Compound	Space group	System	Method	Remark	EA [eV]
Mn2CoO6	-	neutral oxygen vacancy (next to 1 Co and 2 Mn) in a sheet, supercell size: 27 atoms	r2SCAN+rVV10	not the ground state; doubtful	7.17
artroeite (H2PbAlO2F3)	-	(010) slab, film thickness 11.6 Å	HSE12+SOC	-	2.56
strontium selenite(001) surface	P21/m, #11	film thickness 18.7 Å	r2SCAN meta-GGA	-	1.67
ScInZnSe3(100) surface	P21/m, #11	film thickness 14.6 Å	r2SCAN meta-GGA	-	3.81